DFT results

Crystal  Symmetry  Case  Theory  Remark  Result  lab value
GeSi₂N₄(010) surface  P2₁/m, monoclinic  6.0 Å film  DFT-PBE  -  surface energy 2.30 J/m²  -
HfTaC₂(110) surface  P4/mmm, tetragonal  6.8 Å film  DFT-PBEsol  -  surface energy 1.80 J/m²  -
CsCl-type IrAl  -  Ir_Al[0] center, 32-atom cell, Al-rich  PET-MAD-S 1.6 (machine-learned potential)  -  formation energy 5.63 eV  -
zinc-blende GaN  F-43m  (110) surface, 9.5 Å film  MS2  -  electron affinity 4.13 eV  GaN (wurtzite, P63mc): electron affinity = 4.1 eV (298 K)
Ti₂SiGe₃  P2/c, monoclinic  -  DFT-PBEsol  -  volume 15.1 Å³ per atom  -
VNbS₄(010) surface  Cmmm, orthorhombic  16.6 Å film  DFT-PBEsol  -  surface energy 0.37 J/m²  -
NbV₃O₁₀  Pm, monoclinic  -  MACE-MPA-0 (machine-learned potential)  doubtful: it relaxed to a cell whose proportions differ from the given one's by over 8%  highest zone-centre vibration of the computed cell 933.2 cm⁻¹  -
Ga₂AsN(010) surface  Cm, monoclinic  5.3 Å film  DFT-PBE  doubtful: it includes the strain energy of another functional's geometry  surface energy 0.73 J/m²  -